[DFT-r2SCAN] barium hafnium oxide (BaHf2O5) (space group Cmmm): formation energy = -3.61 eV/atom
[DFT-r2SCAN] strontium iridium hydride (Sr2IrH6) (space group Fm-3m): net magnetic moment = 0.00 μB/atom
[DFT-HSE06] thallium selenide (Tl2Se) (space group P31m): calculated least direct gap = 1.48 eV
[DFT-r2SCAN] AgSnTeI (space group P3m1): density = 5.80 g/cm³, energy above competing phases = 53 meV/atom, cohesive energy = 2.67 eV/atom
[r2SCAN+D4] WC-type ZrTe: reflectance at 633 nm = 44 %, share of sunlight that a flat surface absorbs = 53 %
[DFT-HSE06] ytterbium beryllium fluoride (YbBeF4) (space group I41/a): calculated band gap = 3.38 eV
[r2SCAN+rVV10] thallium calcium yttrium selenide (TlCaYSe3) (space group Imm2): density = 5.75 g/cm³, energy above competing phases = 82 meV/atom, cohesive energy = 4.60 eV/atom
[DFT-r2SCAN] intermetallic DyTl2In2 (space group Cmmm): density = 10.21 g/cm³, energy above competing phases = 56 meV/atom, states at Fermi level = 0.44 per eV per atom